Ca2CoCuN2 [Pmmm], Ir substituting for Co, 1 in 4 by PET-OMat-S (machine-learned potential) → substitutional energy -0.10 eV